{"formula": "In2MgSiP4", "sg": "I-42m", "xc": "r2SCAN+rVV10", "D_calc [g/cm³]": 3.66, "energy of cohesion [eV/atom]": 3.69}
{"formula": "BaTl4Te3", "sg": "I4/mcm", "xc": "r2SCAN+rVV10", "net magnetic moment μ [μ_B/atom]": 0.00}